Computed values

| Compound | Space group | Case | Method | Remark | ΔE_sub [eV] |
|---|---|---|---|---|---|
| FeCoNi | I4mm | manganese-for-cobalt substitution (MnCo), 1-in-9 replacement | r2SCAN meta-GGA | doubtful: it includes the strain energy of another functional's geometry | -0.3 |
| orthorhombic ruthenium diboride | - | cobalt-for-ruthenium substitution (CoRu), 1-in-16 replacement | SevenNet-0 (machine-learned potential) | - | 0.2 |
| ordered WS0.5Se1.5 | P3m1 | bismuth-for-tungsten substitution (BiW) (next to 3 S and 3 Se), 1-in-8 replacement | PET-OMat-S (machine-learned potential) | doubtful: it includes the strain energy of another functional's geometry | 4.9 |
| MgIn3 | Pm-3m | cadmium-for-magnesium substitution (CdMg), 1-in-8 replacement | GGA-PBE | - | 0.3 |
| HfTa3C4 | Pm-3m | boron-for-carbon substitution (BC) (next to 2 Hf and 4 Ta), 1-in-16 replacement | r2SCAN meta-GGA | - | 0.3 |
| TiSiC2 | Cm | P substituting for C (site 3 of 10), 1 in 20 | GGA-PBE | - | 1.3 |
| ordered Sn0.125Si0.375Ge0.5 | P3m1 | phosphorus-for-germanium substitution (PGe) (site 2 of 4), 1-in-16 replacement | DFT-LDA | - | -0.1 |
| cubic STO | Pm-3m | nickel-for-titanium substitution (NiTi), 1-in-8 replacement | RPBE | doubtful: it includes the strain energy of another functional's geometry | 8.3 |
| LiRuGa2 | Fm-3m | silver-for-lithium substitution (AgLi), 1-in-8 replacement | GGA-PBE | - | 1.0 |
| Co2HfSi2 | I4/mmm | arsenic-for-silicon substitution (AsSi), 1-in-10 replacement | GGA-PBEsol | - | 0.7 |
| ordered Ga0.75Al0.25N | P3m1 | germanium-for-nitrogen substitution (GeN) (site 3 of 4), 1-in-16 replacement | MACE-MPA-0 (machine-learned potential) | - | 5.1 |
| rock-salt TiN | Fm-3m | C substituting for N, 1 in 16 | MACE-MPA-0 (machine-learned potential) | - | 1.4 |
| Ge2SiN4 | I-42d | antimony-for-germanium substitution (SbGe), 1-in-8 replacement | GGA-PBEsol | - | 3.4 |
| ordered Sn0.2Ge0.4Si0.4 | Cm | phosphorus-for-silicon substitution (PSi) (site 3 of 4), 1-in-12 replacement | r2SCAN meta-GGA | doubtful | 0.4 |
| Cd6SSe5 | P3m1 | arsenic-for-selenium substitution (AsSe) (site 3 of 5), 1-in-15 replacement | r2SCAN+rVV10 | doubtful: it includes the strain energy of another functional's geometry | 2.2 |
| Si4C3Ge | P-43m | Ga substituting for Si, 1 in 32 | GGA-PBEsol | doubtful: it includes the strain energy of another functional's geometry | 0.9 |